First-principles data

formula; space group; system; functional; remark; effective mass of electrons [m_0]
1T-HfSe2; P-3m1; -; LDA; -; 0.42
trigonal Al4 As3 In2 P3; P3m1; -0.75% (0001) biaxial strain; HSE06; -; 0.33
triclinic C2H7N3Se2; P-1; -; r2SCAN; -; 1.46
C30H12S4; P-1; -; rVV10; doubtful; 2.08
trigonal indium selenide chloride (InSeCl); P3m1; -; HSE06+D3; -; 0.26
trigonal Al3 O14 Si2 Sr3 V1; P321; -; PBEsol; doubtful; 2.31
trigonal Ga1 O3 Si1; P-31m; [1-100]–[0001] shear strain: +1.5%; r2SCAN; -; 0.41
monoclinic Hf2 Pt1 S6; C2/m; at p = 6 GPa; HLE17; doubtful; 1.21